disilicon dinitride oxide, N PKA, sinoite, lattice axes ordered c < b < a, site with 3 bonds to Si, 200-atom cell, 0 K, primary knock-on directed roughly 3° off one of its bonds, towards the atom at its other end, 3° from the nearest bond direction, 167° from the c axis, line passing 0.1 Å from the Si atom 1.7 Å ahead, single MD trajectory, recoil energy 74 eV
functional: r2SCAN molecular dynamics
time of maximum potential energy: 3.7 fs
PKA displacement at the potential energy maximum: 0.93 angstrom
minimum N–N pair separation r_min attained in the simulation box: 1.39 angstrom
N–O distance of closest approach in the simulation cell: 1.39 angstrom
N–Si distance of closest approach in the simulation cell: 0.90 angstrom
minimum O–O pair separation r_min attained in the simulation box: 2.40 angstrom